Calculated properties

BaPd<sub>2</sub>Sb<sub>2</sub> (#139) | r2SCAN+rVV10 | total magnetic moment per atom 0.00 Bohr magnetons per atom
Na<sub>2</sub>PbCl<sub>4</sub> (#55) | r2SCAN+rVV10 | total magnetic moment per atom 0.00 Bohr magnetons per atom
KAuH<sub>2</sub> (#123) | r2SCAN | total magnetic moment per atom 0.00 Bohr magnetons per atom
LiBeN (#14) | r2SCAN | total magnetic moment per atom 0.00 Bohr magnetons per atom
Ac<sub>2</sub>Ru<sub>2</sub>Al (#64) | r2SCAN | total magnetic moment per atom 0.00 Bohr magnetons per atom
Ba3P4 (Fdd2) | r2SCAN+rVV10 | total magnetic moment per atom 0.00 Bohr magnetons per atom
KGeCl<sub>3</sub> (#33) | r2SCAN+rVV10 | total magnetic moment per atom 0.00 Bohr magnetons per atom
CsBePS<sub>4</sub> (#82) | r2SCAN+rVV10 | total magnetic moment per atom 0.00 Bohr magnetons per atom
CsIr<sub>2</sub>As<sub>2</sub> (#139) | r2SCAN+rVV10 | total magnetic moment per atom 0.00 Bohr magnetons per atom
GdPdP (#194) | r2SCAN | total magnetic moment per atom 2.36 Bohr magnetons per atom
Hf<sub>2</sub>RePd (#225) | r2SCAN+rVV10 | total magnetic moment per atom 0.00 Bohr magnetons per atom
LiRaPt2Al2 (P63/mmc) | r2SCAN+rVV10 | total magnetic moment per atom 0.00 Bohr magnetons per atom
Lu<sub>2</sub>MgO<sub>4</sub> (#227) | r2SCAN | total magnetic moment per atom 0.00 Bohr magnetons per atom
TaReSi<sub>3</sub> (#129) | r2SCAN | total magnetic moment per atom 0.00 Bohr magnetons per atom
delafossite AgAlO2 (R-3m) | r2SCAN | total magnetic moment per atom 0.00 Bohr magnetons per atom
L12 ZrPt<sub>3</sub> | PBEsol | total magnetic moment per atom 0.00 Bohr magnetons per atom
RbAlW<sub>2</sub>O<sub>8</sub> (#164) | r2SCAN | total magnetic moment per atom 0.00 Bohr magnetons per atom
Ba2TeF2 (P-3m1) | r2SCAN+rVV10 | total magnetic moment per atom 0.00 Bohr magnetons per atom
LuOs2BC (Cmcm) | r2SCAN | total magnetic moment per atom 0.00 Bohr magnetons per atom
scheelite-type YVO4 (I41/a) | r2SCAN | total magnetic moment per atom 0.00 Bohr magnetons per atom
BPSe<sub>2</sub>S<sub>2</sub> (#5) | r2SCAN+rVV10 | total magnetic moment per atom 0.00 Bohr magnetons per atom
Pt<sub>5</sub>SiSb<sub>2</sub> (#140) | r2SCAN | total magnetic moment per atom 0.00 Bohr magnetons per atom
Li<sub>2</sub>TeO<sub>4</sub> (#3) | r2SCAN | total magnetic moment per atom 0.00 Bohr magnetons per atom
LiMgCl3 (P3m1) | r2SCAN+rVV10 | total magnetic moment per atom 0.00 Bohr magnetons per atom